Computed values

At the r2SCAN meta-GGA level, Ag2BiAlS4 in Pmn21 shows an E_f of -0.58 eV atom⁻¹.
At the GGA-PBEsol level, Rb2KNb3O9 in P3m1 shows an E_f of -2.56 eV atom⁻¹.
At the GGA-PBEsol level, WV2IrO8 in Imm2 shows an E_f of -1.97 eV atom⁻¹.
At the r2SCAN meta-GGA level, Mg2Zn4S5Se in P1 shows an E_f of -1.17 eV atom⁻¹.
According to SOGGA, La4CoBi2 in I4/mmm (remark: doubtful: it includes the strain energy of another functional's geometry) has an E_f of -0.64 eV atom⁻¹.
Experiment gives Pb2O3 (P21/c) a formation enthalpy of -491.7 kJ/mol, or -1.019 eV/atom (298 K). According to GGA-PBEsol, Pb2O3 in Pnma has an E_f of -0.96 eV atom⁻¹.
At the DFT-LDA level, Ti2V2ZnAlC2 in Imm2 (remark: doubtful: it includes the strain energy of another functional's geometry) shows an E_f of -0.60 eV atom⁻¹.
According to GGA-PBEsol, ordered Hf0.5Zr0.5Si in P4/mmm has an E_f of -0.67 eV atom⁻¹.
At the GGA-PBEsol level, ScBi2InO6 in R3 shows an E_f of -1.93 eV atom⁻¹.
At the GGA-PBEsol level, ordered WSi1.5Ge0.5 in Amm2 shows an E_f of -0.32 eV atom⁻¹.
According to SevenNet-0 (machine-learned potential), ordered AgTe0.5S1.5 in Cc has an E_f of -0.04 eV atom⁻¹.
According to r2SCAN meta-GGA, Zr2Nb2Ta4Si3Ge in I4mm has an E_f of -0.61 eV atom⁻¹.
According to MACE-MPA-0 (machine-learned potential), MoRu4Al3 in I4/mmm has an E_f of -0.55 eV atom⁻¹.
According to r2SCAN meta-GGA, Sr4Ta3NbO14 in Amm2 has an E_f of -3.33 eV atom⁻¹.
At the BEEF-vdW level, HfZrTiNi4AsP3 in Pm (remark: doubtful: it includes the strain energy of another functional's geometry) shows an E_f of -0.90 eV atom⁻¹.
According to vdW-DF-cx, La2ZnO4 in C2/m (remark: doubtful: it includes the strain energy of another functional's geometry) has an E_f of -2.97 eV atom⁻¹.
At the DFT-LDA level, Hg6ZnCdTe8 in P1 shows an E_f of -0.13 eV atom⁻¹.
According to MS0, CaPtAl4 in Cmcm (remark: doubtful: it includes the strain energy of another functional's geometry) has an E_f of -0.68 eV atom⁻¹.
At the PET-OMat-S (machine-learned potential) level, Hf2Zr2TiSe10 in Cm (remark: doubtful: it includes the strain energy of another functional's geometry) shows an E_f of -1.29 eV atom⁻¹.
According to HSE06+D3(BJ), a 2D form of LaTe2S in Cmcm (1L) (remark: doubtful: it includes the strain energy of another functional's geometry) has an E_f of -1.43 eV atom⁻¹.
According to rMS-RPBEl, Ag2Au2GeSb3 in P4/mmm (remark: doubtful: it includes the strain energy of another functional's geometry) has an E_f of 0.08 eV atom⁻¹.
According to HSE06 hybrid DFT, Co5Cu7 in Cmmm (remark: doubtful: it includes the strain energy of another functional's geometry) has an E_f of 0.02 eV atom⁻¹.
At the WC level, Au2AgIn2 in Pmmn (remark: doubtful: it includes the strain energy of another functional's geometry) shows an E_f of -0.12 eV atom⁻¹.
According to AM05, Cu3NiSe4 in P-43m has an E_f of 0.00 eV atom⁻¹.